First-principles data

Within PBEsol, Zn3RhZr3Ge2 (P-62m, hexagonal) is found to have an incompressibility of 138 GPa.